Mg7Se6Te (No. 160)
functional: SevenNet-l3i5 (machine-learned potential)
average volume per atom: 28 A^3/atom

CsNaZnS2 (No. 15), uniaxial strain ∥ [100]: -1.5%
functional: MACE-MPA-0+D3(BJ) (machine-learned potential)
average volume per atom: 26 A^3/atom

SrV2O5 (No. 59)
functional: r2SCAN
remark: doubtful
me*: 2.13 m₀

HfTi2Mo2N5 (No. 160)
functional: r2SCAN
cell length a: 3.047 Å
c: 37.80 Å
density ρ: 8.785 g cm⁻³
average nearest-neighbor distance: 2.145 Å